First-principles data

WC predicts that copper(II) aluminate spinel has a DOS near E_F (about ±0.4 eV) of 0.487 states/eV per atom, an electron spin polarization in an energy window around E_F of -66.09 % and a maximum site-projected spin moment of 0.619 μ_B.
DFT (LDA) predicts that ZrSi5CGe5 in P3m1 has a DOS near E_F (about ±0.4 eV) of 0.458 states/eV per atom.
DFT-HSE06 gives Zr3IrCoNiAl3 in P-62m a DOS near E_F (about ±0.4 eV) of 0.316 states/eV per atom.
r²SCAN+rVV10 gives BiHf₄Pd₄Sb₃ in Fmm2, orthorhombic a DOS near E_F (about ±0.4 eV) of 0.620 states/eV per atom.
vdW-DF-cx predicts that ZrTeSe in P-3m1 has a DOS near E_F (about ±0.4 eV) of 0.297 states/eV per atom.
DFT-r2SCAN predicts that TiNiAl4 in P2/c has a DOS near E_F (about ±0.4 eV) of 0.571 states/eV per atom and an energy per atom referenced to the F222 atomic arrangement of -87.22 meV/atom.
r²SCAN+rVV10 gives Mo₃Se₆Te₂Zr in P3m1, trigonal a DOS near E_F (about ±0.4 eV) of 0.510 states/eV per atom.
DFT-PBEsol gives IrSnTe₄ in C2/m, monoclinic (P2/m order with 0% unlike pairs) (remark: doubtful: the average over energy may be far from the value at the Fermi level itself, and can even change the other way) a DOS near E_F (about ±0.4 eV) of 0.524 states/eV per atom.
DFT-HSE06 predicts that Fe5Ni4Si3 in Imm2 (Imm2 order with 50% unlike pairs) has a DOS near E_F (about ±0.4 eV) of 0.279 states/eV per atom, an electron spin polarization in an energy window around E_F of -6.56 % and a maximum site-projected spin moment of 3.034 μ_B.
r²SCAN-L gives Ag₃AlS₄ in Pmm2, orthorhombic a DOS near E_F (about ±0.4 eV) of 0.668 states/eV per atom.
DFT-r2SCAN predicts that Ti8Co6PdPt in P2/m has a DOS near E_F (about ±0.4 eV) of 0.863 states/eV per atom, an electron spin polarization in an energy window around E_F of 26.51 %, a modulus of rigidity (Hill average) of 71.17 GPa, a Young's modulus (Voigt–Reuss–Hill average) of 186.5 GPa, a maximum site-projected spin moment of 1.570 μ_B and a Poisson's ratio (Voigt–Reuss–Hill average) of 0.310.
SCAN predicts that MgNi₂Te₃ in P6₃22, hexagonal (-1.6% biaxial strain in the (0001) plane) has a DOS near E_F (about ±0.4 eV) of 0.572 states/eV per atom.
MN15-L predicts that RbMnC3N3 in Fm-3m (on the lattice of CsMnC3N3) has a DOS near E_F (about ±0.4 eV) of 0.213 states/eV per atom, an electron spin polarization in an energy window around E_F of -100 % and a maximum site-projected spin moment of 1.774 μ_B.
DFT-HSE06 predicts that AlIrO₄ in I4₁md, tetragonal has a DOS near E_F (about ±0.4 eV) of 0.167 states/eV per atom.
DFT-r2SCAN gives Hf₃N₈Sc₅ in R-3m, rhombohedral a DOS near E_F (about ±0.4 eV) of 0.198 states/eV per atom.
DFT-PBEsol gives La3YAu4Pb4 in C2/m a DOS near E_F (about ±0.4 eV) of 0.459 states/eV per atom.
r²SCAN-L gives Nb₂Se₈TaW in P-6m2, hexagonal a DOS near E_F (about ±0.4 eV) of 0.565 states/eV per atom.
DFT-HSE06 predicts that L12 Al₃Pu (+4.5% biaxial strain in the (001) plane) has a DOS near E_F (about ±0.4 eV) of 0.328 states/eV per atom.
DFT-HSE06 gives CoMn in P4/mmm, tetragonal (remark: doubtful: the cells may be in different spin or electronic states, so their differences needn't come from the stated change) a DOS near E_F (about ±0.4 eV) of 0.320 states/eV per atom, a modulus of rigidity (Hill average) of 63.44 GPa and a Young's modulus (Voigt–Reuss–Hill average) of 154.1 GPa.
BEEF-vdW gives NbSe₈Sn₂Ti in P3m1, trigonal (on the lattice of TiSn2NbS8) a DOS near E_F (about ±0.4 eV) of 0.326 states/eV per atom.
DFT-PBEsol predicts that CoFe₂Pd₉ in P4/mmm, tetragonal (+2.25% shear strain between [001] and [100]) has a DOS near E_F (about ±0.4 eV) of 1.140 states/eV per atom, an electron spin polarization in an energy window around E_F of -53.59 %, a maximum site-projected spin moment of 3.232 μ_B, an E(ε) − E(0) of 2.392 meV/atom and a tangential stress of 2.464 GPa.
GAM gives NiO₄V in Imma, orthorhombic a DOS near E_F (about ±0.4 eV) of 0.463 states/eV per atom, an electron spin polarization in an energy window around E_F of -11.83 % and a maximum site-projected spin moment of 0.825 μ_B.
DFT-r2SCAN gives Al₃FeRu₄ in P4/mmm, tetragonal (-1.5% uniaxial strain along [001]) a DOS near E_F (about ±0.4 eV) of 0.627 states/eV per atom, a maximum site-projected spin moment of 2.813 μ_B, an E(ε) − E(0) of 2.882 meV/atom and a uniaxial stress (tension positive) of -4.216 GPa.
PBEsol+SOC predicts that CuPt₁₂Re₃ in P4/mmm, tetragonal (+3% shear strain between [001] and [100]) has a DOS near E_F (about ±0.4 eV) of 1.095 states/eV per atom.